Simulation summary

When the splitting of adsorbed Si3H8 into adsorbed SiH3SiHSiH3 and one hydrogen adatom on Si-terminated Mo3Si(110) with silicon predeposited at an areal density of 8.9 atoms/nm² (A = 1.35 nm²) is calculated with optB88-vdW//rev-vdW-DF2 (remark: the same calculation in rev-vdW-DF2 missed its lab check on clean surfaces' barriers; the barrier may be too low, as DFT didn't follow the whole path; it binds differently on the clean surface), the energy of the transition state less that on the clean surface, both relative to the gas is 1.20 eV.